DFT results

amorphous InGaZnO4 (a-InGaZnO4), O atom (bonded to 3 In and 1 Zn; 2.70 Å from the defect) at an O vacancy (charge +2; the missing O was bonded to 3 In and 1 Zn; nearest metals In at 2.2 Å, In at 2.4 Å, Zn at 2.5 Å, In at 2.5 Å and Zn at 3.1 Å) / r2SCAN meta-GGA (remark: such values missed their lab check; a learned potential made the glass) / ¹⁷O quadrupole coupling constant (C_Q): -0.65 MHz / electric field gradient asymmetry parameter: 0.89